Calculated properties

[DFT-PBEsol] Co3 Ge2 Si1 Ti3 (space group #143), neutral point defect C_i, 27-atom host supercell: near-Fermi-level density of states (DOS, window half-width ≈ 0.4 eV) = 0.710 states/eV per atom
[WC] Hf1 Se2 Sn1 Te2, free-standing 2D crystal: near-Fermi-level density of states (DOS, window half-width ≈ 0.4 eV) = 0.286 states/eV per atom
[PBE+D3(BJ)] S2 Se2 Sn1 Zr1 (space group #10), point defect P_Se, sublattice concentration 1/8 (remark: doubtful): near-Fermi-level density of states (DOS, window half-width ≈ 0.4 eV) = 0.239 states/eV per atom
[DFT-r2SCAN] AlSb (space group Cmcm), neutral Al vacancy, 32-atom cell: near-Fermi-level density of states (DOS, window half-width ≈ 0.4 eV) = 0.325 states/eV per atom
[DFT (LDA)] Hf1 N2 Zr1 (space group #187): near-Fermi-level density of states (DOS, window half-width ≈ 0.4 eV) = 0.246 states/eV per atom
[LAK] C2 Nb1 Zr1 (space group #166), neutral point defect V_Nb, 28-atom host supercell: near-Fermi-level density of states (DOS, window half-width ≈ 0.4 eV) = 0.235 states/eV per atom
[DFT-PBEsol] Be2 Co1 Mn1 (space group #225): near-Fermi-level density of states (DOS, window half-width ≈ 0.4 eV) = 0.440 states/eV per atom, spin polarisation in the vicinity of the Fermi level = -32.15 %, max. atomic spin moment ms = 2.451 Bohr magnetons
[DFT-PBE] Fe3 Mn1 (space group #166): near-Fermi-level density of states (DOS, window half-width ≈ 0.4 eV) = 1.168 states/eV per atom, spin polarisation in the vicinity of the Fermi level = 44.07 %, max. atomic spin moment ms = 2.037 Bohr magnetons
[DFT-PBE] InGa2As2Sb (space group P3m1), Te substituting for Sb, 1 in 4: near-Fermi-level density of states (DOS, window half-width ≈ 0.4 eV) = 0.126 states/eV per atom
[DFT-PBEsol] Ir3 Li1 (space group #44), point defect Pd_Ir (next to 8 Ir and 4 Li), 16.7% Pd substitution: near-Fermi-level density of states (DOS, window half-width ≈ 0.4 eV) = 0.696 states/eV per atom
[DFT (LDA)] Ni2Cu3 (space group R-3m): near-Fermi-level density of states (DOS, window half-width ≈ 0.4 eV) = 0.855 states/eV per atom
[DFT (LDA)] Ni1 Se1 Te1 (space group #156), point defect Co_Ni, sublattice concentration 1/9: near-Fermi-level density of states (DOS, window half-width ≈ 0.4 eV) = 0.500 states/eV per atom